tetragonal Li₂SrAsP [No. 107] was studied in PET-MAD-S 1.6 (machine-learned potential), where its arithmetic mean of the Voigt and Reuss shear moduli equals 43.25 GPa, its Young's modulus E in the Hill approximation equals 98.77 GPa, its stiffness matrix element C11 equals 118.2 GPa, its stiffness matrix element C12 equals 13.67 GPa, its stiffness matrix element C13 equals 14.86 GPa and its stiffness matrix element C33 equals 92.73 GPa.

Within OFR2, tetragonal Zr₅Te₄ [No. 87] (biaxially strained by +1.6% in the (001) plane, cell otherwise fixed) is found to have a calculated electronic band gap of 0.00 eV.

Experiment gives unstrained Sb2Te3 (rhombohedral, R-3m) a band gap of 0.3 eV. Within GW (G0W0@HSE06), rhombohedral Sb2Te3 [R-3m] (+1.2% shear strain between [11-20] and [1-100]) is found to have a calculated electronic band gap of 0.37 eV.

monoclinic MnCoPdAu₆ [No. 8] was studied in SevenNet-0 (machine-learned potential), where its V/N equals 16.7 Å³ per atom.

Within SevenNet-l3i5 (machine-learned potential), TaRu2Co [Pmm2] is found to have an E_form of -0.22 eV atom⁻¹.

Within PET-OMAD-S (machine-learned potential), monoclinic Pb₄SSeTe₂ [No. 5] is found to have an ω_max(Γ) of the simulation cell of 167.1 cm⁻¹.

Within r2SCAN, monoclinic AgZnGaSe₃ [No. 8] (+1.5% uniaxial deformation along [010]) is found to have a V/N of 24.3 Å³ per atom.

tetragonal CoPt₂Ni₅ [No. 139] (+1.5% uniaxial deformation along [001]) was studied in r2SCAN, where its V/N equals 12.0 Å³ per atom.

Within vdW-DF-cx, triclinic C₂₄H₁₆F₄I₂N₂ [No. 2] is found to have a mh* (harmonic average over directions) of 3.648 m0.

Within PET-OMat-S (machine-learned potential), trigonal Ta₂WSi₃C₆ [No. 156] (remark: without LO-TO splitting) is found to have a highest phonon wavenumber at q = 0 (without LO–TO splitting) of 809 cm⁻¹.

orthorhombic CoPt₆Fe₅ [No. 65] (at p = 5 GPa) was studied in PBEsol, where its longest center-to-vertex distance in the Co coordination polyhedron equals 2.636 Å and its volume change equals -1.948 %.

Ba3N [Cmme] was studied in MACE-MPA-0 (machine-learned potential) (remark: doubtful: it relaxed to a cell whose proportions differ from the given one's by over 8%), where its lowest optical-branch frequency at the BZ center (negative for an imaginary mode) equals -32.93 cm⁻¹.